compound; case; method; remark; result
Si(110) whose top-layer Si atoms each carry one H; etch step I(g) → I (on its neighbour Si), with the surface's Si-Si parted (the first reaction of I• near the Si-Si chain bond of (*Si)(*SiH)2SiI), 1.25 nm² cell; RPBE//r2SCAN+rVV10; "not checked against measurements; without the halogen atom's spin-orbit coupling"; "ΔE_ads before reaction (negative if bound) -0.16 eV; reaction energy referenced to the separated reactants -0.03 eV"
hydroxylated (101) surface of α-cristobalite SiO2 with 4.9 single silanol groups nm⁻²; "etch step (*NH)2(*O)SiF + HF(g) → (*NH)(*O)SiF2···*NH2 (HF adding across the Si-N back bond; NH in place of two of the site's O neighbours), 1.63 nm² cell"; r2SCAN+rVV10; not checked against measurements; "ΔE_ads before reaction (negative if bound) -0.61 eV; reaction energy referenced to the separated reactants -0.42 eV; reaction energy relative to the separated reactants, at the most favorable site found -0.62 eV"